Calculated properties

PET-OMat-S (machine-learned potential) predicts that trigonal V2WHfN4 [P3m1, No. 156] has a ΔEf of -0.99 eV atom⁻¹.